Computed values

*SiH2I → *SiHI + *H on t-WSi2(112) (tetragonal phase, Si-terminated) by rev-vdW-DF2 -> Si-H distance in the transition state (breaking bond) 1.60 Å, magnitude of the transition state's imaginary frequency (rigid slab) 50 cm-1, net Bader charge on the adsorbate in the transition state -0.20 e, zero-point correction to the forward barrier -0.05 eV